First-principles data

## (101)-oriented alpha-cristobalite SiO<sub>2</sub> with 4.9 Q3 Si-OH surface sites per nm², those unreacted O-H bonds that were held in place (5 per cell) around the step O-Hf(OMe)3* + H2S → O-Hf(OMe)2(SH)* + MeOH (earlier: Hf(OMe)4 monomer binds at O-H and loses OMe as MeOH), 1.6 nm² cell
finite-field PBEsol results
remark: not checked against measurements; the product may have lower forms; each bond is taken as a local mode
summed infrared intensity of their stretches (after the step, field normal to the surface): 253 km/mol